DFT results

## Ti$_2$VMn in Fm-3m, No. 225
revTPSS results
highest magnetic moment on any atom: 1.56 μ_B
magnetization: 0.00 T
absolute DOS spin polarization at E$_F$: 0.00 %
FM stabilisation energy against the most favourable competing order: -29 meV per magnetic atom